{"compound": "the aqueous cleavage of the Si-N bond of Si(OH)F2-NHSiH3 (a cluster model of silicon nitride) by HF2⁻ with NH4⁺", "system": "3 further explicit waters, etchant at 1 mol/L, its parts already together, an alternative to the lowest path found, associative path", "method": "ωB97M-V/C-PCM//B3LYP-D4", "remark": "this method missed its lab check; ωB97M-V's Si-N barriers are far below those from measured etch rates", "ΔG‡(25 °C, largest rise from reactants or any earlier minimum) [kJ mol⁻¹]": 30.6}
{"compound": "aqueous cleavage of the Si-N bond of Si(OSi(OH)3)(OH)2-NHSiH3 (a cluster model of nitride with silica on it) by water (helped by NH3)", "system": "3 further explicit waters, etchant at 1 mol/L, associative path", "method": "r2SCAN-D4/SMD//B3LYP-D4", "remark": "this method missed its lab check; ωB97M-V's Si-N barriers are far below those from measured etch rates", "ΔG‡(25 °C, largest rise from reactants or any earlier minimum) [kJ mol⁻¹]": 42.3, "log10 of the reaction rate per bond in 1/s from the Eyring equation at 25 °C with 1 M etchant": 5.4}
{"compound": "OH⁻ + N(CH3)4⁺ cleavage of the B-O bond, borosilicate glass cluster model B(OH)F-OSi(OH)3, in water", "system": "3 further explicit waters, etchant at 1 mol/L, its parts already together, an alternative to the lowest path found, associative path", "method": "PBE0-D3(BJ)/SMD//B3LYP-D4", "remark": "this method missed its lab check", "ΔG‡(25 °C, largest rise from reactants or any earlier minimum) [kJ mol⁻¹]": 69.6}
{"compound": "wet-etch cleavage of the Ge–O bond of Ge(GeH3)3–OGeH3 (Ge native-oxide cluster model) by H3PO4(aq)", "system": "3 further explicit waters, etchant at 1 mol/L, an alternative to the lowest path found, direct path with no adduct", "method": "LC-ωPBE-D3(BJ)/SMD//B3LYP-D4", "remark": "this method missed its lab check", "ΔG‡(25 °C, largest rise from reactants or any earlier minimum) [kJ mol⁻¹]": 58.6}
{"compound": "the aqueous cleavage of the Si-C bond of SiF3-CH2SiH3 (a cluster model of SiC or SiCO) by water (helped by ethylenediamine)", "system": "3 further explicit waters, etchant at 1 mol/L, associative path", "method": "PBE0-D3(BJ)/SMD//B3LYP-D4", "remark": "this method missed its lab check", "ΔG‡(25 °C, largest rise from reactants or any earlier minimum) [kJ mol⁻¹]": 133.4, "log10 of the reaction rate per bond in 1/s from the Eyring equation at 25 °C with 1 M etchant": -10.6}
{"compound": "Si-Si bond oxidation of SiH(OSiH3)(SiH3)-SiH3 (cluster model of silicon's native oxide) by H2O2 with HCl in aqueous solution", "system": "3 further explicit waters, etchant at 1 mol/L, its parts already together, one-step oxidation", "method": "ωB97M-V/C-PCM//B3LYP-D4", "remark": "this method missed its lab check", "ΔG‡(25 °C, largest rise from reactants or any earlier minimum) [kJ mol⁻¹]": 119.1, "decadic logarithm of the Eyring–Polanyi rate per bond in s⁻¹ at 25 °C with the pre-formed etchant complex at 1 mol dm⁻³": -8.1}
{"compound": "Zn–O bond scission in Zn(OH)(H2O)2–OGa(OH)2(H2O) by the HF2⁻ ion in water (cluster model of In-, Ga-, Zn- or Sn-based oxides like IGZO or ITO)", "system": "3 further explicit waters, etchant at 1 mol/L, an alternative to the lowest path found, a path on which the metal first binds the new group", "method": "r2SCAN-D4/SMD//B3LYP-D4", "remark": "this method missed its lab check; the metal has fewer neighbors than in many solids, so may react far more easily than its film; the metal may hold too few waters; ωB97M-V's barriers on metals are below measured ones; forms with a further bridge, which can be much lower, were left out", "ΔG‡(25 °C, largest rise from reactants or any earlier minimum) [kJ mol⁻¹]": 33.9}
{"compound": "wet-etch step in which aqueous OH⁻ breaks the Ge-Si bond of the SiGe cluster model Ge(SiH3)(OH)2-SiH3", "system": "6 further explicit waters, etchant at 1 mol/L, associative path", "method": "ωB97M-V/C-PCM//B3LYP-D4", "remark": "this method missed its lab check; ωB97M-V's barriers for Ge and SiGe are far above those from measured etch rates", "ΔG‡(25 °C, largest rise from reactants or any earlier minimum) [kJ mol⁻¹]": 64.6, "log10 of the reaction rate per bond in 1/s from the Eyring equation at 25 °C with 1 M etchant": 1.5}
{"compound": "aqueous cleavage of the In-O bond of In(OH)2(H2O)-OSn(OH)3 (a cluster model of an oxide of In, Ga, Zn or Sn, such as IGZO or ITO) by water", "system": "3 further explicit waters, in pure water, hydrolysis", "method": "LC-ωPBE-D3(BJ)/SMD//B3LYP-D4", "remark": "this method missed its lab check; the metal has fewer neighbors than in many solids, so may react far more easily than its film; the metal may hold too few waters; ωB97M-V's barriers on metals are below measured ones; forms with a further bridge, which can be much lower, were left out", "ΔG‡(25 °C, largest rise from reactants or any earlier minimum) [kJ mol⁻¹]": 46.7, "log10 of the reaction rate per bond in 1/s from the Eyring equation for pure water at 25 °C": 4.6}
{"compound": "aqueous H2O2/F⁻ oxidation of the Si-H bond of Si(OH)3-H", "system": "3 further explicit waters, etchant at 1 mol/L, its parts already together, an alternative to the lowest path found, multistep oxidation", "method": "ωB97M-V/SMD//B3LYP-D4", "remark": "this method missed its lab check; probably too high, as this functional overestimates saddles with a long O-O bond", "ΔG‡(25 °C, largest rise from reactants or any earlier minimum) [kJ mol⁻¹]": 107.2}
{"compound": "H3PO4 attack on a Ge(OH)-OGeOH cluster representing GeO with Ge–O bond rupture in aqueous medium", "system": "3 further explicit waters, etchant at 1 mol/L, associative path", "method": "ωB97M-V/C-PCM//B3LYP-D4", "remark": "this method missed its lab check; counts from a minimum that may not be reached; rough, as its top isn't a saddle", "ΔG‡ at 25 °C (maximum rise in G from the reactants or any prior on- or off-path minimum) [kJ mol⁻¹]": 27.5, "log10 of the reaction rate per bond in 1/s from the Eyring equation at 25 °C with 1 M etchant": 8.0}
{"compound": "HF-mediated hydrolytic cleavage of the Si–Cl bond of SiCl2(OH)-Cl in water", "system": "3 further explicit waters, etchant at 1 mol/L, associative path", "method": "LC-ωPBE-D3(BJ)/SMD//B3LYP-D4", "remark": "this method missed its lab check; another of the molecules may react from a side branch more easily", "ΔG‡(25 °C, largest rise from reactants or any earlier minimum) [kJ mol⁻¹]": 51.9}
{"compound": "silicon–bromine bond cleavage by HF in aqueous media on a halogen-etched silicon surface modeled as a Si(SiH3)3–Br cluster", "system": "4 further explicit waters, etchant at 1 mol/L, associative path", "method": "PBE0-D3(BJ)/SMD//B3LYP-D4", "remark": "this method missed its lab check; rough, as its top isn't a saddle", "ΔG‡(25 °C, largest rise from reactants or any earlier minimum) [kJ mol⁻¹]": 35.5, "log10 of the reaction rate per bond in 1/s from the Eyring equation at 25 °C with 1 M etchant": 6.6}
{"compound": "the aqueous cleavage of the Si-N bond of Si(NHSiH3)2(NH2)-NHSiH3 (a cluster model of silicon nitride) by H2PO4⁻", "system": "3 further explicit waters, etchant at 1 mol/L, associative path", "method": "ωB97M-V/SMD//B3LYP-D4", "remark": "this method missed its lab check; ωB97M-V's Si-N barriers are far below those from measured etch rates", "ΔG‡(25 °C, largest rise from reactants or any earlier minimum) [kJ mol⁻¹]": 37.0, "log10 of the reaction rate per bond in 1/s from the Eyring equation at 25 °C with 1 M etchant": 6.3, "log10 k_Eyring (second order, per bond, k in L mol⁻¹ s⁻¹, dilute limit, 25 °C)": 6.3}
{"compound": "the aqueous cleavage of the Si-O bond of SiF3-OAl(OH)3⁻ (a cluster model of a silicate of Al) by HF", "system": "3 further explicit waters, etchant at 1 mol/L, associative path", "method": "LC-ωPBE-D3(BJ)/SMD//B3LYP-D4", "remark": "this method missed its lab check; the metal has fewer neighbors than in many solids, so may react far more easily than its film; the metal may hold too few waters; forms with a further bridge, which can be much lower, were left out", "ΔG‡(25 °C, largest rise from reactants or any earlier minimum) [kJ mol⁻¹]": 35.6, "log10 of the reaction rate per bond in 1/s from the Eyring equation at 25 °C with 1 M etchant": 6.6}
{"compound": "Si-Si bond oxidation of SiH3-SiH3 (silicon cluster model) by HO2⁻ in aqueous solution", "system": "4 further explicit waters, etchant at 1 mol/L, multistep oxidation", "method": "DLPNO-CCSD(T)/CBS//B3LYP-D4 plus ωB97M-V/SMD solvation", "remark": "this method missed its lab check", "ΔG‡(25 °C, largest rise from reactants or any earlier minimum) [kJ mol⁻¹]": 49.0, "log10 of the reaction rate per bond in 1/s from the Eyring equation at 25 °C with 1 M etchant": 4.2}